sodium rhenium nitride (NaReN2) (space group P-6m2), temperature: 300 / r2SCAN / phonon mean-free-path at a normalised accumulated thermal conductivity of 0.5 at 300 K (Peierls–Boltzmann equation, r²SCAN) 99.5 nm
lithium calcium arsenide (LiCaAs) (space group Pnma), temperature: 300 / r2SCAN / phonon mean-free-path at a normalised accumulated thermal conductivity of 0.5 at 300 K (Peierls–Boltzmann equation, r²SCAN) 24.0 nm
Ca2CuPS (space group P63/mmc), temperature: 300 / r2SCAN / phonon mean-free-path at a normalised accumulated thermal conductivity of 0.5 at 300 K (Peierls–Boltzmann equation, r²SCAN) 25.3 nm
BaTm2Se4 (space group Pnma) / r2SCAN+rVV10 / phonon mean-free-path at a normalised accumulated thermal conductivity of 0.5 at 300 K (Peierls–Boltzmann equation, r²SCAN) 28.2 nm / isotopically pure average lattice thermal conductivity at 300 K (r2SCAN, BTE) 2.59 W m-1 K-1 / fractional four-phonon contribution to the inverse lifetime of heat-carrying phonons at 300 K from Boltzmann transport theory at the r2SCAN level 5 % / r2SCAN-BTE phonon thermal conductivity at 300 K, maximised over all directions 3.91 W m-1 K-1